With HSE06 on r²SCAN geometries, we obtain for an In atom (bonded to 5 O at 2.07 to 2.18 Å) in indium gallium oxide (amorphous, 3 In per 1 Ga) (undefected host, quenched structure no. 3) (remark: such values missed their lab check, which had only other elements; a learned potential made the glass) a quadrupole coupling C_Q of ¹¹⁵In of -220 MHz.
Calculations on an In atom (bonded to 6 O at 2.07 to 2.32 Å) in amorphous InGaZnO4 (defect-free, quenched sample 4) with HSE06 on r²SCAN geometries (remark: such values missed their lab check, which had only other elements; a learned potential made the glass) yield a quadrupole coupling C_Q of ¹¹⁵In of -213 MHz.
With r²SCAN, we obtain for an In atom (bonded to 5 O; to 6 O without the defect; 3.66 Å from the defect) at interstitial H (charge +1; as a hydroxyl; nearest metals Ga at 2.5 Å, In at 2.6 Å, In at 2.6 Å, In at 2.9 Å and In at 2.9 Å) in indium gallium oxide (amorphous, 1 In per 2 Ga) (remark: such values missed their lab check, which had only other elements; a learned potential made the glass; includes a lasting rearrangement of the glass) a quadrupole coupling C_Q of ¹¹⁵In of -383 MHz and a field-gradient asymmetry η of 0.51.
Calculations on an In atom (bonded to 5 O at 2.00 to 2.50 Å) in In2O3 in the amorphous phase (undefected host, quenched structure no. 1) with LAK on r²SCAN geometries (remark: such values missed their lab check, which had only other elements; a learned potential made the glass) yield a quadrupole coupling C_Q of ¹¹⁵In of -389 MHz.